Relaxed structures from a DFT study of C on Se's site in MgZn7Se8 (F-43m)

They can include metastable forms and reference structures, such as a clean host or a free molecule. Learned potentials proposed many of the starting structures, and made any amorphous part.

A periodic cell (CMg4Se31Zn28, charge -1, net moment 1 μB), relaxed in HSE06 with forces of up to 0.11 eV/Å left:
64
Lattice="0 11.4043 0 -11.4043 0 0 0 0 11.4043" pbc="T T T"
Zn -2.838 2.854 0.002
Mg -5.723 5.685 0.006
Zn -8.555 8.572 0.004
Zn -2.814 8.592 0.015
Zn -8.795 2.611 0.242
Mg -11.153 0.257 0.276
Se -4.281 1.427 1.423
Se -7.21 4.198 1.416
Se -1.399 4.242 1.433
Se -9.98 7.127 1.422
Se -4.239 7.168 1.445
Se -7.163 10.009 1.435
Se -1.381 10.026 1.425
C -9.872 1.534 1.518
Zn -8.812 0.21 2.563
Zn -11.199 2.592 2.561
Zn -5.743 2.848 2.842
Zn -8.559 5.664 2.842
Zn -2.836 5.68 2.837
Zn -5.727 8.57 2.837
Zn -2.83 0.007 2.853
Zn -11.4 8.578 2.854
Se -7.23 1.42 4.163
Se -1.389 1.451 4.225
Se -9.987 4.175 4.163
Se -1.454 7.161 4.241
Se -9.954 10.019 4.225
Se -4.247 9.954 4.24
Se -4.281 4.267 4.265
Se -7.14 7.124 4.265
Zn -11.402 0.003 5.661
Mg -5.733 0.027 5.661
Zn -8.566 2.84 5.652
Zn -2.827 2.834 5.676
Mg -11.38 5.674 5.661
Zn -5.713 5.694 5.693
Zn -8.572 8.579 5.676
Zn -2.849 8.56 5.706
Se -9.979 1.427 7.12
Se -7.143 4.265 7.111
Se -4.28 7.129 7.121
Se -1.413 9.993 7.129
Se -4.238 1.45 7.157
Se -1.447 4.247 7.152
Se -9.956 7.168 7.157
Se -7.16 9.961 7.151
Zn -2.846 5.703 8.55
Zn -8.552 0.01 8.578
Zn -2.811 0.017 8.592
Zn -5.73 2.831 8.567
Zn -11.397 2.855 8.578
Zn -8.576 5.676 8.569
Zn -11.388 8.595 8.592
Zn -5.706 8.562 8.551
Se -4.248 4.245 9.94
Se -7.163 7.159 9.942
Se -7.167 1.449 10.013
Se -1.375 1.432 10.029
Se -9.957 4.239 10.013
Se -1.418 7.141 9.979
Se -9.977 10.034 10.03
Se -4.265 9.988 9.979
Zn -5.731 0.001 11.399
Zn -0.002 5.675 11.399

A periodic cell (CMg4Se31Zn28, charge +4), relaxed in HSE06 with forces of up to 0.11 eV/Å left:
64
Lattice="0 11.4043 0 -11.4043 0 0 0 0 11.4043" pbc="T T T"
Mg -5.646 5.693 0.006
Zn -5.628 11.373 0.01
Mg -11.269 0.071 0.183
Se -4.223 1.419 1.402
Se -1.352 4.235 1.399
Se -9.903 7.123 1.39
Se -7.083 9.939 1.39
Se -1.502 9.923 1.368
Se -7.122 4.228 1.493
Se -4.2 7.1 1.509
C -10.16 1.117 2.227
Zn -8.257 0.361 2.331
Zn -11.053 2.95 2.479
Zn -0.344 8.149 2.47
Zn -5.623 2.812 2.835
Zn -3.017 11.236 2.777
Zn -2.781 5.641 2.884
Zn -8.555 5.692 2.857
Zn -5.669 8.507 2.865
Se -10.966 0.069 3.378
Se -1.404 1.277 4.233
Se -7.139 1.444 4.17
Se -9.933 4.208 4.198
Se -4.236 4.238 4.267
Se -7.1 7.076 4.257
Se -1.447 7.138 4.295
Se -4.272 9.885 4.283
Zn -8.496 2.868 5.625
Mg -11.363 5.664 5.679
Zn -5.674 5.654 5.704
Zn -2.905 8.5 5.723
Mg -5.702 11.4 5.669
Zn -8.209 8.198 6.043
Zn -3.123 3.134 6.065
Zn -0.425 0.322 6.344
Se -9.914 1.453 7.122
Se -7.102 4.221 7.108
Se -4.269 7.071 7.14
Se -4.199 1.353 7.211
Se -1.375 4.245 7.212
Se -9.979 7.139 7.206
Se -1.484 9.854 7.248
Se -7.132 9.972 7.179
Zn -5.665 2.813 8.547
Zn -8.515 5.673 8.526
Zn -11.354 2.823 8.608
Zn -2.833 5.687 8.589
Zn -5.676 8.52 8.552
Zn -8.578 11.364 8.57
Zn -11.361 8.552 8.686
Zn -2.81 11.349 8.715
Se -4.224 4.205 9.943
Se -7.126 7.114 9.928
Se -7.084 1.353 9.964
Se -1.336 1.419 10.034
Se -9.953 4.28 9.974
Se -1.4 7.089 10.001
Se -4.288 9.926 9.996
Se -9.933 10.005 10.04
Zn -8.166 3.157 11.061
Zn -2.918 8.446 11.347
Zn -8.492 8.54 11.328
Zn -2.806 2.84 11.366
Zn -11.365 5.701 11.399

A periodic cell (CMg4Se31Zn28, net moment 2 μB), relaxed in HSE06:
64
Lattice="0 11.4043 0 -11.4043 0 0 0 0 11.4043" pbc="T T T"
Zn -5.743 0.012 0.002
Zn -2.832 2.842 0.006
Zn -11.394 5.664 0.002
Mg -5.715 5.691 0.008
Zn -8.564 8.575 0.006
Zn -2.818 8.59 0.009
Zn -8.754 2.652 0.113
Mg -11.197 0.209 0.155
Se -4.28 1.426 1.421
Se -7.215 4.192 1.399
Se -1.331 4.173 1.448
Se -9.98 7.126 1.42
Se -1.375 10.031 1.414
Se -7.234 10.076 1.449
C -9.835 1.573 1.454
Se -4.234 7.172 1.454
Zn -8.833 0.218 2.763
Zn -11.189 2.574 2.763
Zn -5.735 2.859 2.818
Zn -8.547 5.672 2.818
Zn -2.817 5.663 2.833
Zn -5.744 8.59 2.833
Zn -0.007 8.567 2.832
Zn -2.839 11.399 2.832
Se -7.225 1.459 4.188
Se -9.946 4.182 4.188
Se -4.279 4.266 4.248
Se -7.14 7.128 4.248
Se -1.451 7.157 4.225
Se -4.249 9.956 4.225
Se -1.396 1.414 4.252
Se -9.992 10.01 4.252
Mg -5.724 0.021 5.661
Zn -8.545 2.861 5.711
Zn -2.84 2.853 5.685
Mg -11.385 5.683 5.661
Zn -5.7 5.706 5.682
Zn -2.857 8.549 5.69
Zn -8.553 8.567 5.685
Zn -0.019 11.387 5.719
Se -9.978 1.428 7.121
Se -7.117 4.289 7.127
Se -1.448 4.254 7.143
Se -4.276 7.13 7.123
Se -7.152 9.958 7.143
Se -1.44 9.967 7.144
Se -4.239 1.453 7.154
Se -9.952 7.168 7.154
Zn -8.546 0.003 8.551
Zn -2.835 0.005 8.588
Zn -11.403 2.86 8.552
Zn -5.705 2.853 8.568
Zn -8.553 5.701 8.568
Zn -2.844 5.706 8.554
Zn -11.402 8.571 8.587
Zn -5.7 8.562 8.554
Se -7.159 1.446 9.987
Se -1.394 1.445 9.993
Se -9.96 4.247 9.987
Se -4.229 4.247 9.958
Se -1.416 7.124 9.996
Se -7.16 7.178 9.958
Se -9.961 10.012 9.993
Se -4.283 9.991 9.996

A periodic cell (CMg4Se31Zn28, charge +2), relaxed in HSE06:
64
Lattice="0 11.4043 0 -11.4043 0 0 0 0 11.4043" pbc="T T T"
Zn -0.011 5.647 0.038
Mg -5.638 5.738 0.004
Mg -11.17 0.099 0.326
Se -7.021 9.92 1.336
Se -4.247 1.446 1.379
Se -9.931 7.123 1.376
Se -1.521 10.017 1.423
Se -1.28 4.137 1.494
Se -7.138 4.274 1.463
Se -4.163 7.132 1.489
Zn -8.296 0.228 2.353
C -10.272 0.753 2.496
Zn -0.249 8.317 2.535
Zn -5.609 2.877 2.821
Zn -2.743 5.623 2.847
Zn -2.947 0.013 2.889
Zn -11.337 2.478 2.924
Zn -8.632 5.647 2.855
Zn -5.641 8.514 2.868
Se -10.415 10.795 3.697
Se -7.132 1.477 4.116
Se -9.979 4.132 4.186
Se -7.154 7.099 4.227
Se -1.702 1.541 4.342
Se -4.286 4.339 4.264
Se -1.412 7.166 4.271
Se -4.261 9.917 4.274
Zn -8.521 2.84 5.646
Mg -5.686 0.047 5.659
Mg -11.377 5.623 5.672
Zn -5.704 5.707 5.699
Zn -2.85 8.553 5.731
Zn -0.29 0.205 5.76
Zn -2.986 2.976 5.819
Zn -8.233 8.231 6.024
Se -9.984 1.417 7.057
Se -7.119 4.251 7.105
Se -4.269 7.12 7.124
Se -4.237 1.428 7.224
Se -1.446 4.261 7.201
Se -10.005 7.159 7.184
Se -7.149 10.009 7.16
Se -1.404 9.968 7.151
Zn -0.005 2.795 8.532
Zn -8.547 5.689 8.514
Zn -5.665 8.571 8.538
Zn -8.643 11.399 8.537
Zn -2.752 0.023 8.624
Zn -5.672 2.856 8.558
Zn -2.849 5.712 8.585
Zn -0.007 8.598 8.654
Se -9.996 4.285 9.934
Se -7.125 7.136 9.898
Se -4.243 9.986 9.94
Se -7.13 1.38 9.951
Se -4.215 4.226 9.973
Se -1.407 7.114 10.021
Se -1.285 1.405 10.079
Se -9.955 10.019 10.051
Zn -8.205 3.195 11.048
Zn -8.503 8.539 11.323
Zn -5.613 0.006 11.365
Zn -2.76 2.859 11.4
Zn -2.875 8.556 11.374

A periodic cell (CMg4Se31Zn28, charge +2), relaxed in HSE06 with forces of up to 0.11 eV/Å left:
64
Lattice="0 11.4043 0 -11.4043 0 0 0 0 11.4043" pbc="T T T"
Mg -5.644 5.734 0.002
Zn -0.007 5.659 0.036
Mg -11.234 0.078 0.317
Se -7.04 9.942 1.347
Se -4.245 1.445 1.386
Se -9.943 7.134 1.389
Se -1.564 9.986 1.397
Se -1.285 4.139 1.482
Se -7.141 4.269 1.468
Se -4.178 7.126 1.486
Zn -8.268 0.26 2.434
C -10.291 0.718 2.452
Zn -0.27 8.333 2.539
Zn -5.605 2.876 2.826
Zn -2.75 5.626 2.848
Zn -11.333 2.485 2.886
Zn -8.633 5.654 2.855
Zn -5.646 8.524 2.862
Zn -2.939 11.401 2.882
Se -10.398 10.767 3.678
Se -7.1 1.493 4.162
Se -9.971 4.119 4.173
Se -7.151 7.106 4.228
Se -1.67 1.517 4.333
Se -4.278 4.336 4.267
Se -1.413 7.155 4.27
Se -4.256 9.914 4.275
Mg -5.67 0.038 5.677
Zn -8.519 2.846 5.654
Mg -11.371 5.618 5.668
Zn -5.701 5.709 5.699
Zn -2.846 8.549 5.725
Zn -0.246 0.217 5.782
Zn -2.968 2.958 5.805
Zn -8.233 8.236 6.023
Se -9.971 1.433 7.078
Se -7.118 4.263 7.111
Se -4.268 7.123 7.126
Se -1.393 9.971 7.137
Se -4.228 1.435 7.225
Se -1.443 4.256 7.194
Se -10 7.159 7.181
Se -7.154 10.009 7.163
Zn -0.006 2.804 8.541
Zn -8.543 5.697 8.52
Zn -5.673 8.57 8.536
Zn -8.639 11.399 8.548
Zn -2.753 0.021 8.616
Zn -5.671 2.86 8.556
Zn -2.846 5.708 8.578
Zn -0.003 8.6 8.648
Se -9.992 4.29 9.943
Se -7.129 7.146 9.91
Se -4.251 9.986 9.931
Se -7.122 1.384 9.953
Se -4.216 4.231 9.97
Se -1.407 7.112 10.007
Se -1.302 1.41 10.066
Se -9.964 10.021 10.05
Zn -8.203 3.191 11.053
Zn -8.517 8.547 11.332
Zn -5.614 0.006 11.37
Zn -2.77 2.856 11.394
Zn -2.895 8.537 11.354

A periodic cell (CMg4Se31Zn28, charge +4), relaxed in DD-RSH-CAM with forces of up to 0.11 eV/Å left:
64
Lattice="0 11.4043 0 -11.4043 0 0 0 0 11.4043" pbc="T T T"
Mg -5.645 5.691 0.01
Zn -5.628 11.366 0.012
Mg -11.274 0.066 0.179
Se -4.227 1.422 1.399
Se -1.363 4.242 1.396
Se -9.898 7.128 1.395
Se -7.08 9.923 1.392
Se -1.496 9.935 1.372
Se -7.115 4.235 1.496
Se -4.204 7.091 1.507
C -10.163 1.116 2.209
Zn -8.241 0.354 2.331
Zn -11.073 2.961 2.491
Zn -0.332 8.163 2.486
Zn -5.626 2.81 2.841
Zn -3.023 11.242 2.778
Zn -2.779 5.644 2.889
Zn -8.557 5.689 2.862
Zn -5.667 8.504 2.866
Se -10.965 0.087 3.362
Se -1.399 1.299 4.212
Se -7.136 1.43 4.183
Se -9.945 4.213 4.21
Se -4.233 4.234 4.267
Se -7.103 7.077 4.257
Se -1.436 7.137 4.307
Se -4.278 9.893 4.292
Zn -8.494 2.869 5.625
Mg -11.363 5.665 5.684
Zn -5.676 5.651 5.699
Zn -2.904 8.5 5.725
Mg -5.699 11.4 5.673
Zn -8.229 8.219 6.025
Zn -3.109 3.123 6.058
Zn -0.437 0.33 6.334
Se -9.911 1.447 7.109
Se -7.101 4.216 7.111
Se -4.27 7.066 7.138
Se -4.193 1.337 7.202
Se -1.362 4.245 7.207
Se -9.989 7.14 7.197
Se -1.481 9.851 7.244
Se -7.131 9.982 7.17
Zn -5.664 2.8 8.544
Zn -8.52 5.672 8.521
Zn -5.679 8.518 8.545
Zn -11.343 2.822 8.605
Zn -2.831 5.685 8.588
Zn -8.58 11.365 8.568
Zn -11.358 8.555 8.688
Zn -2.807 11.342 8.721
Se -4.236 4.209 9.945
Se -7.119 7.1 9.93
Se -7.088 1.345 9.972
Se -1.324 1.414 10.039
Se -9.955 4.28 9.982
Se -1.399 7.091 10.002
Se -4.29 9.92 9.996
Se -9.936 10.013 10.052
Zn -8.168 3.152 11.07
Zn -8.488 8.532 11.322
Zn -2.81 2.843 11.36
Zn -11.365 5.706 11.403
Zn -2.917 8.446 11.352

A periodic cell (CMg4Se31Zn28, charge +3, net moment 1 μB), relaxed in DD-RSH-CAM:
64
Lattice="0 11.4043 0 -11.4043 0 0 0 0 11.4043" pbc="T T T"
Zn -11.377 5.725 0.033
Mg -5.659 5.688 0.009
Zn -5.623 11.364 0.016
Mg -11.225 0.126 0.28
Se -1.546 9.953 1.289
Se -4.231 1.422 1.404
Se -1.348 4.222 1.41
Se -9.923 7.168 1.428
Se -7.082 9.947 1.406
Se -7.125 4.238 1.505
Se -4.209 7.088 1.491
C -10.224 1.001 2.093
Zn -8.291 0.397 2.333
Zn -11.094 2.825 2.496
Zn -0.342 8.302 2.499
Zn -2.969 11.252 2.783
Zn -5.624 2.809 2.853
Zn -2.763 5.649 2.872
Zn -8.593 5.682 2.869
Zn -5.669 8.51 2.852
Se -10.852 0.055 3.523
Se -1.414 1.268 4.211
Se -7.125 1.425 4.195
Se -9.969 4.174 4.189
Se -4.208 4.231 4.269
Se -7.1 7.064 4.25
Se -1.416 7.153 4.288
Se -4.272 9.889 4.278
Zn -8.503 2.858 5.62
Zn -5.661 5.642 5.699
Mg -11.356 5.653 5.663
Zn -2.885 8.509 5.714
Mg -5.687 11.394 5.669
Zn -3.015 3.033 5.981
Zn -8.231 8.207 6.017
Zn -0.348 0.33 6.271
Se -7.107 4.227 7.111
Se -4.269 7.079 7.131
Se -4.197 1.347 7.199
Se -9.899 1.49 7.169
Se -1.365 4.247 7.199
Se -9.994 7.131 7.192
Se -1.45 9.878 7.214
Se -7.153 9.987 7.158
Zn -5.667 2.807 8.539
Zn -8.527 5.672 8.535
Zn -5.7 8.521 8.533
Zn -11.369 2.833 8.638
Zn -2.839 5.676 8.575
Zn -8.596 11.358 8.592
Zn -11.367 8.563 8.684
Zn -2.791 11.352 8.698
Se -4.239 4.209 9.948
Se -7.133 7.114 9.941
Se -7.089 1.351 9.977
Se -9.962 4.297 10.009
Se -1.407 7.081 9.989
Se -4.306 9.931 9.959
Se -1.325 1.394 10.051
Se -9.97 10.019 10.065
Zn -8.198 3.131 11.101
Zn -2.929 8.462 11.326
Zn -8.504 8.561 11.343
Zn -2.802 2.834 11.366

A periodic cell (CMg4Se31Zn28, charge +2, net moment 2 μB), relaxed in DD-RSH-CAM with forces of up to 0.26 eV/Å left:
64
Lattice="0 11.4043 0 -11.4043 0 0 0 0 11.4043" pbc="T T T"
Mg -5.667 5.721 0.003
Zn 0.001 5.687 0.051
Mg -11.308 0.063 0.316
Se -4.252 1.454 1.387
Se -9.96 7.163 1.409
Se -7.047 9.977 1.367
Se -1.62 9.97 1.354
Se -1.275 4.138 1.472
Se -7.152 4.263 1.468
Se -4.199 7.103 1.475
C -10.356 0.608 2.374
Zn -8.231 0.232 2.632
Zn -0.202 8.491 2.611
Zn -5.598 2.898 2.822
Zn -8.641 5.669 2.841
Zn -2.723 5.651 2.839
Zn -5.655 8.53 2.846
Zn -11.334 2.518 2.873
Zn -2.954 11.374 2.857
Se -10.369 10.656 3.624
Se -7.051 1.526 4.248
Se -9.968 4.118 4.175
Se -7.155 7.103 4.215
Se -1.618 1.46 4.302
Se -4.254 4.346 4.258
Se -1.38 7.174 4.254
Se -4.27 9.911 4.286
Mg -11.375 5.621 5.647
Mg -5.652 0.015 5.715
Zn -8.514 2.881 5.698
Zn -5.691 5.716 5.687
Zn -2.83 8.534 5.712
Zn -0.2 0.206 5.811
Zn -2.933 2.938 5.757
Zn -8.267 8.252 5.99
Se -9.955 1.442 7.095
Se -7.106 4.29 7.13
Se -4.27 7.129 7.12
Se -1.379 9.958 7.133
Se -4.2 1.429 7.203
Se -1.432 4.254 7.164
Se -10.021 7.154 7.165
Se -7.174 10.011 7.155
Zn -5.654 2.85 8.539
Zn -0.004 2.82 8.543
Zn -8.558 5.719 8.535
Zn -5.693 8.565 8.528
Zn -2.743 0.011 8.611
Zn -2.847 5.699 8.553
Zn -8.639 11.39 8.569
Zn -11.403 8.599 8.66
Se -7.113 1.381 9.942
Se -7.14 7.154 9.933
Se -4.267 9.986 9.911
Se -4.229 4.242 9.969
Se -10.002 4.3 9.95
Se -1.411 7.094 9.997
Se -1.305 1.413 10.061
Se -9.983 10.035 10.079
Zn -8.218 3.174 11.048
Zn -2.932 8.498 11.317
Zn -5.614 0.007 11.368
Zn -2.782 2.863 11.387
Zn -8.525 8.56 11.367

A periodic cell (CMg4Se31Zn28, charge +1, net moment 1 μB), relaxed in DD-RSH-CAM:
64
Lattice="0 11.4043 0 -11.4043 0 0 0 0 11.4043" pbc="T T T"
Zn -2.759 2.86 -0.001
Mg -5.661 5.725 0.005
Zn -0.014 5.685 0.087
Mg -11.19 0.094 0.383
Se -7.009 9.916 1.341
Se -4.259 1.458 1.386
Se -9.979 7.184 1.428
Se -1.577 10.009 1.359
Se -1.275 4.125 1.504
Se -7.152 4.281 1.474
Se -4.184 7.105 1.476
Zn -8.312 0.236 2.38
C -10.296 0.678 2.351
Zn -0.106 8.642 2.71
Zn -5.621 2.88 2.844
Zn -2.706 5.654 2.843
Zn -11.335 2.377 2.886
Zn -8.678 5.663 2.851
Zn -5.644 8.516 2.862
Zn -2.929 11.394 2.865
Se -10.302 10.672 3.72
Se -7.111 1.461 4.155
Se -10.01 4.111 4.172
Se -7.165 7.098 4.221
Se -1.365 7.203 4.24
Se -4.266 4.354 4.261
Se -4.262 9.912 4.287
Se -1.684 1.487 4.357
Zn -8.534 2.832 5.64
Mg -11.383 5.633 5.638
Mg -5.677 0.04 5.667
Zn -0.177 0.126 5.687
Zn -5.708 5.708 5.695
Zn -2.818 8.535 5.719
Zn -2.965 2.954 5.801
Zn -8.287 8.293 5.963
Se -9.988 1.429 7.075
Se -7.129 4.254 7.107
Se -4.275 7.125 7.121
Se -1.382 9.969 7.138
Se -4.24 1.425 7.224
Se -1.434 4.271 7.181
Se -10.015 7.159 7.16
Se -7.164 10.023 7.15
Zn -0.008 2.803 8.542
Zn -8.56 5.695 8.518
Zn -5.688 8.575 8.528
Zn -2.727 0.027 8.615
Zn -5.685 2.85 8.56
Zn -2.85 5.708 8.572
Zn -8.663 11.4 8.55
Zn -0.004 8.603 8.653
Se -7.133 7.133 9.911
Se -4.248 9.987 9.911
Se -7.137 1.374 9.964
Se -4.229 4.233 9.976
Se -10.01 4.303 9.961
Se -1.409 7.101 10.01
Se -1.278 1.4 10.088
Se -9.976 10.023 10.071
Zn -8.241 3.166 11.083
Zn -8.523 8.534 11.358
Zn -2.897 8.531 11.353
Zn -5.608 11.399 11.37

A periodic cell (CMg4Se31Zn28), relaxed in DD-RSH-CAM with forces of up to 0.19 eV/Å left:
64
Lattice="0 11.4043 0 -11.4043 0 0 0 0 11.4043" pbc="T T T"
Zn -5.722 0.007 0.002
Zn -2.853 2.864 0.01
Zn -11.397 5.683 0.002
Zn -8.54 8.551 0.01
Zn -2.814 8.59 0.015
Zn -8.698 2.707 0.217
Mg -11.244 0.16 0.267
Se -4.276 1.425 1.429
Se -7.158 4.247 1.435
Se -1.408 4.255 1.436
Se -9.979 7.128 1.429
Se -4.235 7.169 1.448
Se -7.149 9.996 1.436
Se -1.396 10.008 1.479
C -9.773 1.632 1.59
Zn -8.763 0.123 2.585
Zn -11.282 2.641 2.585
Zn -5.713 2.854 2.845
Zn -8.551 5.691 2.845
Zn -2.853 0.013 2.882
Zn -2.843 5.691 2.858
Zn -11.392 8.552 2.882
Zn -5.713 8.562 2.858
Se -7.241 1.43 4.152
Se -1.386 1.456 4.231
Se -9.974 4.163 4.151
Se -9.949 10.018 4.231
Se -4.279 4.266 4.282
Se -7.139 7.126 4.282
Se -1.446 7.148 4.27
Se -4.256 9.959 4.27
Zn -11.395 0.01 5.668
Mg -5.743 0.025 5.668
Zn -8.571 2.834 5.674
Zn -2.825 2.841 5.695
Mg -11.379 5.661 5.668
Zn -5.705 5.7 5.707
Zn -8.564 8.579 5.695
Zn -2.837 8.567 5.726
Se -9.978 1.427 7.131
Se -7.144 4.26 7.11
Se -4.271 7.134 7.134
Se -1.399 10.006 7.144
Se -4.243 1.442 7.161
Se -1.428 4.246 7.162
Se -9.963 7.162 7.161
Se -7.159 9.976 7.161
Zn -8.543 0.028 8.583
Zn -2.8 0.02 8.603
Zn -5.723 2.842 8.567
Zn -11.377 2.862 8.583
Zn -8.563 5.681 8.567
Zn -2.83 5.714 8.556
Zn -11.385 8.605 8.603
Zn -5.691 8.575 8.556
Se -4.243 4.254 9.941
Se -7.151 7.162 9.941
Se -7.163 1.463 10.029
Se -9.941 4.242 10.029
Se -1.405 7.148 9.991
Se -4.257 9.999 9.991
Se -1.351 1.448 10.062
Se -9.957 10.053 10.062
Mg -5.697 5.708 11.395

A periodic cell (CMg4Se31Zn28), relaxed in DD-RSH-CAM with forces of up to 0.11 eV/Å left:
64
Lattice="0 11.4043 0 -11.4043 0 0 0 0 11.4043" pbc="T T T"
Zn -5.731 0.015 0.01
Zn -2.834 2.853 0.018
Zn -11.39 5.673 0.01
Mg -5.698 5.707 0.007
Zn -8.552 8.571 0.018
Zn -2.819 8.586 0.022
Zn -8.72 2.685 0.14
Mg -11.236 0.169 0.173
Se -4.275 1.429 1.431
Se -7.186 4.218 1.407
Se -9.975 7.129 1.431
Se -1.382 10.023 1.445
C -9.817 1.587 1.466
Se -1.339 4.191 1.454
Se -4.236 7.169 1.467
Se -7.213 10.065 1.454
Zn -8.805 0.179 2.744
Zn -11.225 2.6 2.744
Zn -5.721 2.867 2.833
Zn -8.537 5.684 2.833
Zn -2.813 5.664 2.843
Zn -5.74 8.592 2.843
Zn -2.849 0.001 2.858
Zn 0.001 8.555 2.857
Se -7.218 1.452 4.185
Se -9.953 4.186 4.185
Se -1.393 1.421 4.259
Se -4.272 4.271 4.267
Se -7.133 7.133 4.267
Se -1.445 7.147 4.251
Se -9.984 10.012 4.259
Se -4.258 9.96 4.251
Mg -5.728 0.029 5.672
Zn -8.546 2.859 5.702
Zn -2.828 2.856 5.696
Mg -11.375 5.677 5.672
Zn -5.693 5.712 5.698
Zn -8.549 8.577 5.696
Zn -2.851 8.554 5.707
Zn -0.008 11.397 5.72
Se -9.972 1.432 7.13
Se -7.117 4.287 7.124
Se -4.271 7.134 7.137
Se -1.428 9.976 7.15
Se -4.24 1.453 7.156
Se -1.43 4.257 7.153
Se -9.951 7.165 7.156
Se -7.148 9.975 7.153
Zn -8.539 0.022 8.573
Zn -2.827 0.011 8.594
Zn -11.382 2.865 8.573
Zn -5.705 2.857 8.572
Zn -8.548 5.7 8.572
Zn -2.831 5.711 8.561
Zn -11.393 8.578 8.594
Zn -5.694 8.573 8.561
Se -1.379 1.447 10.017
Se -7.148 1.457 10.005
Se -9.947 4.257 10.005
Se -4.229 4.256 9.964
Se -1.409 7.132 10.005
Se -7.148 7.175 9.964
Se -9.958 10.025 10.017
Se -4.273 9.995 10.005

A periodic cell (CMg4Se31Zn28, charge -2), relaxed in DD-RSH-CAM with forces of up to 0.10 eV/Å left:
64
Lattice="0 11.4043 0 -11.4043 0 0 0 0 11.4043" pbc="T T T"
Zn -5.744 0.004 0.002
Zn -2.81 2.856 0.012
Mg -5.724 5.682 0.013
Zn -0.001 5.662 0.004
Zn -8.55 8.596 0.012
Zn -2.829 8.578 0.017
Mg -11.169 0.236 0.211
Zn -8.855 2.56 0.337
C -9.997 1.408 1.414
Se -4.272 1.432 1.427
Se -7.186 4.222 1.41
Se -9.974 7.134 1.428
Se -4.255 7.152 1.445
Se -1.399 10.006 1.391
Se -1.38 4.236 1.461
Se -7.169 10.027 1.46
Zn -8.851 0.323 2.554
Zn -11.088 2.543 2.561
Zn -2.8 0.014 2.843
Zn -2.82 5.679 2.824
Zn -11.392 8.606 2.846
Zn -5.727 8.586 2.825
Zn -5.75 2.856 2.853
Zn -8.55 5.656 2.855
Se -7.188 1.415 4.214
Se -1.378 1.472 4.229
Se -9.991 4.216 4.213
Se -1.438 7.158 4.243
Se -9.933 10.031 4.226
Se -4.247 9.969 4.242
Se -4.269 4.278 4.268
Se -7.129 7.138 4.27
Zn -11.396 0.008 5.652
Mg -5.718 0.025 5.669
Zn -2.818 2.833 5.675
Zn -8.55 2.856 5.655
Mg -11.38 5.688 5.67
Zn -5.708 5.698 5.698
Zn -8.576 8.591 5.675
Zn -2.841 8.564 5.69
Se -9.973 1.433 7.124
Se -4.251 1.454 7.144
Se -7.131 4.275 7.133
Se -1.436 4.26 7.145
Se -4.271 7.137 7.121
Se -9.952 7.155 7.145
Se -7.146 9.971 7.146
Se -1.414 9.991 7.12
Zn -8.548 0.014 8.593
Zn -2.829 0.018 8.568
Zn -5.73 2.821 8.584
Zn -11.394 2.856 8.591
Zn -8.584 5.675 8.586
Zn -2.846 5.699 8.555
Zn -11.388 8.577 8.57
Zn -5.708 8.562 8.556
Se -1.412 1.415 9.989
Se -7.171 1.463 10.024
Se -9.945 4.235 10.025
Se -4.251 4.251 9.957
Se -1.42 7.135 9.979
Se -7.155 7.155 9.956
Se -9.991 9.995 9.99
Se -4.272 9.989 9.978

A periodic cell (CMg4Se31Zn28, charge -1, net moment 1 μB), relaxed in DD-RSH-CAM with forces of up to 0.18 eV/Å left:
64
Lattice="0 11.4043 0 -11.4043 0 0 0 0 11.4043" pbc="T T T"
Zn -2.838 2.854 0.001
Mg -5.723 5.685 0.005
Zn -8.554 8.572 0.003
Zn -2.813 8.594 0.017
Zn -8.791 2.614 0.234
Mg -11.154 0.256 0.277
Se -4.281 1.427 1.423
Se -7.203 4.205 1.405
Se -1.401 4.243 1.437
Se -9.981 7.127 1.423
Se -4.245 7.161 1.439
Se -7.162 10.007 1.438
Se -1.372 10.035 1.42
C -9.881 1.525 1.508
Zn -8.81 0.2 2.562
Zn -11.209 2.593 2.561
Zn -5.745 2.848 2.841
Zn -8.56 5.661 2.842
Zn -2.837 5.681 2.838
Zn -5.725 8.569 2.838
Zn -2.83 0.007 2.854
Zn -11.4 8.578 2.854
Se -7.228 1.408 4.167
Se -1.388 1.454 4.225
Se -9.999 4.177 4.166
Se -1.448 7.154 4.248
Se -9.951 10.019 4.225
Se -4.255 9.96 4.247
Se -4.282 4.266 4.265
Se -7.141 7.123 4.265
Zn -8.567 2.84 5.649
Zn -11.402 0.003 5.66
Mg -5.734 0.028 5.659
Zn -2.828 2.835 5.677
Mg -11.379 5.673 5.659
Zn -5.713 5.694 5.693
Zn -8.571 8.579 5.677
Zn -2.848 8.56 5.705
Se -9.979 1.427 7.12
Se -7.144 4.264 7.111
Se -1.439 4.254 7.144
Se -4.28 7.129 7.122
Se -7.153 9.969 7.143
Se -1.414 9.992 7.13
Se -4.245 1.442 7.151
Se -9.964 7.161 7.151
Zn -2.846 5.703 8.55
Zn -8.552 0.01 8.579
Zn -2.808 0.02 8.594
Zn -5.729 2.832 8.566
Zn -11.397 2.855 8.578
Zn -8.574 5.677 8.568
Zn -11.385 8.598 8.594
Zn -5.706 8.562 8.551
Se -4.255 4.252 9.947
Se -7.157 7.153 9.948
Se -1.364 1.424 10.041
Se -7.167 1.453 10.013
Se -9.954 4.238 10.014
Se -1.418 7.142 9.979
Se -9.985 10.045 10.043
Se -4.265 9.988 9.979
Zn -5.732 0.001 11.399
Zn -0.001 5.674 11.399
